With r2SCAN+rVV10, we obtain for rhombohedral Bi₂ZrBa (space group R-3m, No. 166) a 5d-projected local density of states at the Fermi level per eV per barium atom of 0.17, a 4d-projected local density of states at the Fermi level per eV per zirconium atom of 0.33, a 6s-projected local density of states at the Fermi level per eV per bismuth atom of 0.001 and a 6p-projected local density of states at the Fermi level per eV per bismuth atom of 0.13. With DFT (r2SCAN), we obtain for trigonal Bi₆AuZr₁₀ (space group P-31m, No. 162) a 4d-projected local density of states at the Fermi level per eV per zirconium atom of 0.97, a 5d-projected local density of states at the Fermi level per eV per gold atom of 0.075, a 6s-projected local density of states at the Fermi level per eV per bismuth atom of 0.012 and a 6p-projected local density of states at the Fermi level per eV per bismuth atom of 0.088.